First-principles data

Within PW6B95-D3(BJ)//ωB97X-D3(BJ), the gas-phase abstraction Al(CH3)2Cl + O → Al(CH2)(CH3)Cl + OH (remark: the same calculation in ωB97M-V missed its lab check on activation energies; the saddle lies below the separated products) is found to have a H(TS) − H(separated reactants) at 298 K on the triplet (S = 1) surface of -108.4 kJ/mol.

the gas-phase oxidative addition of HF to RhCl3 to form RhHCl3F was studied in PBE0-D3(BJ)//ωB97X-D3(BJ) (remark: the same calculation in ωB97M-V missed its lab check on activation energies; a ground state's spin is unsure; part of the path wasn't followed, so the barrier may be higher), where its H(TS) − H(separated reactants) at 298 K on the triplet (S = 1) surface equals 147.4 kJ/mol.

Within ωB97M-V//ωB97X-D3(BJ), the gas-phase ligand exchange Ru(CH3)Cp(CO)2 + SiH3N(CH3)2 → Ru(N(CH3)2)Cp(CO)2 + SiH3CH3 (remark: not checked against measurements) is found to have an activation enthalpy at 298 K relative to the separated reactants on the singlet surface of 242.0 kJ/mol.

the bimolecular gas-phase exchange InH2F + SiH4 → InH3 + SiH3F was studied in ωB97M-V//ωB97X-D3(BJ) (remark: not checked against measurements), where its activation enthalpy at 298 K relative to the separated reactants on the singlet surface equals 2.0 kJ/mol.

the gas-phase conversion of GeCl4 to GeCl3OCH2CH3 via protonolysis by CH3CH2OH with release of HCl was studied in PW6B95-D3(BJ)//ωB97X-D3(BJ) (remark: the same calculation in ωB97M-V missed its lab check on activation energies), where its activation enthalpy at 298 K relative to the separated reactants on the singlet surface equals 63.4 kJ/mol.

Within PBE0-D3(BJ)//ωB97X-D3(BJ), the gas-phase ligand exchange SiH(CH3)3 + SiH3N(CH3)2 → SiH(CH3)2(N(CH3)2) + SiH3CH3 (remark: not checked against measurements) is found to have an activation enthalpy at 298 K relative to the separated reactants on the singlet surface of 181.2 kJ/mol.

Within r²SCAN-D4//ωB97X-D3(BJ), the gas-phase oxidative addition Cu(hfac) + N2H4 → Cu(hfac)(NH2)2 (hfac: hexafluoroacetylacetonate) (remark: the same calculation in ωB97M-V missed its lab check on activation energies; spin-contaminated) is found to have an activation enthalpy at 298 K relative to the separated reactants on the singlet surface of -50.1 kJ/mol.

Within CCSD(T)//ωB97X-D3(BJ), the gas-phase conversion of TiCl4 to TiBrCl3 via protonolysis by HBr with release of HCl (remark: the same calculation in ωB97M-V missed its lab check on activation energies; its basis overbinds saddles with such heavy atoms, so the barrier is probably too low) is found to have an activation enthalpy at 298 K relative to the separated reactants on the singlet surface of 56.8 kJ/mol.